DFT results

ZrTi$_3$O$_8$ (space group No. 47) was studied in revPBE, where its hole mass (harmonic mean over directions) equals 2.357 m_e.